Computed values

r2SCAN shifted to the HSE06 gap gives copper(II) molybdate-III a long-wavelength limit of the optical refractive index n_∞ of 2.41, an electronic part of the relative permittivity (ε_el) of 5.78, an index of refraction at 589 nm of 2.53, an optical anisotropy Δn in the long-wavelength limit of 0.348, a Δn at 589 nm of 0.433 and a reciprocal dispersive power of 14.

r2SCAN+rVV10 shifted to the HSE06 gap predicts that C13H17N7O in P-1, triclinic has a long-wavelength limit of the optical refractive index n_∞ of 1.78, an electronic part of the relative permittivity (ε_el) of 3.16, an index of refraction at 589 nm of 1.83, an optical anisotropy Δn in the long-wavelength limit of 0.428, a Δn at 589 nm of 0.493 and a reciprocal dispersive power of 20.

r2SCAN+U shifted to the HSE06 gap gives KV3O7 in C2/m, monoclinic a long-wavelength limit of the optical refractive index n_∞ of 2.19, an electronic part of the relative permittivity (ε_el) of 4.80, an index of refraction at 589 nm of 2.42, an optical anisotropy Δn in the long-wavelength limit of 0.267, a Δn at 589 nm of 0.561 and a threshold energy for direct absorption of 1 per micrometer of 2.31 eV.

r2SCAN+rVV10 shifted to the HSE06 gap gives KYSe2 in R-3m, rhombohedral a long-wavelength limit of the optical refractive index n_∞ of 2.25, an electronic part of the relative permittivity (ε_el) of 5.07, an index of refraction at 589 nm of 2.38, an optical anisotropy Δn in the long-wavelength limit of 0.111, a Δn at 589 nm of 0.151 and a reciprocal dispersive power of 12.

r2SCAN shifted to the HSE06 gap gives Sm3NbO4S3 in Pna21, orthorhombic a long-wavelength limit of the optical refractive index n_∞ of 2.41, an electronic part of the relative permittivity (ε_el) of 5.83, an index of refraction at 589 nm of 2.52, an optical anisotropy Δn in the long-wavelength limit of 0.037, a Δn at 589 nm of 0.042 and a reciprocal dispersive power of 17.

r2SCAN+rVV10 shifted to the HSE06 gap predicts that Sr2TeAt2 in P-3m1, trigonal has a long-wavelength limit of the optical refractive index n_∞ of 2.14, an electronic part of the relative permittivity (ε_el) of 4.59, an index of refraction at 589 nm of 2.26, an optical anisotropy Δn in the long-wavelength limit of 0.003, a Δn at 589 nm of 0.006 and a reciprocal dispersive power of 13.

r2SCAN shifted to the HSE06 gap gives TlI-type AgCl in Cmcm a long-wavelength limit of the optical refractive index n_∞ of 2.14, an electronic part of the relative permittivity (ε_el) of 4.57, an index of refraction at 589 nm of 2.21, an optical anisotropy Δn in the long-wavelength limit of 0.095, a Δn at 589 nm of 0.107 and a threshold energy for direct absorption of 1 per micrometer of 3.78 eV. When AgCl (chlorargyrite, Fm-3m) is measured, the refractive index is 2.071 (at 589 nm). When AgCl (phase not stated) is measured, the electronic permittivity is 4 (from n squared).

r2SCAN+rVV10 shifted to the HSE06 gap predicts that FrSbCl6 in C2/c, monoclinic has a long-wavelength limit of the optical refractive index n_∞ of 1.82, an electronic part of the relative permittivity (ε_el) of 3.30, an index of refraction at 589 nm of 1.86, an optical anisotropy Δn in the long-wavelength limit of 0.005, a Δn at 589 nm of 0.006 and a reciprocal dispersive power of 23.

r2SCAN shifted to the HSE06 gap gives AgCd(SO4)2 in C2/m, monoclinic a long-wavelength limit of the optical refractive index n_∞ of 2.00, an electronic part of the relative permittivity (ε_el) of 4.00, an index of refraction at 589 nm of 2.13, an optical anisotropy Δn in the long-wavelength limit of 0.347, a Δn at 589 nm of 1.548 and a threshold energy for direct absorption of 1 per micrometer of 1.79 eV.

r2SCAN+rVV10 shifted to the HSE06 gap predicts that C18H14Cl2CoN2 in P2/c, monoclinic has a long-wavelength limit of the optical refractive index n_∞ of 1.84, an electronic part of the relative permittivity (ε_el) of 3.37, an index of refraction at 589 nm of 1.89, an optical anisotropy Δn in the long-wavelength limit of 0.315, a Δn at 589 nm of 0.352 and a reciprocal dispersive power of 22.

r2SCAN+rVV10 shifted to the HSE06 gap predicts that BaAgAs in P63/mmc has a long-wavelength limit of the optical refractive index n_∞ of 3.42, an electronic part of the relative permittivity (ε_el) of 11.7, an index of refraction at 589 nm of 4.25, an optical anisotropy Δn in the long-wavelength limit of 0.718, a Δn at 589 nm of 0.944 and a threshold energy for direct absorption of 1 per micrometer of 0.72 eV.

r2SCAN shifted to the HSE06 gap predicts that NaEuGeO4 in Pnma has a long-wavelength limit of the optical refractive index n_∞ of 1.72, an electronic part of the relative permittivity (ε_el) of 2.97, an index of refraction at 589 nm of 1.76, an optical anisotropy Δn in the long-wavelength limit of 0.045, a Δn at 589 nm of 0.053 and a reciprocal dispersive power of 28.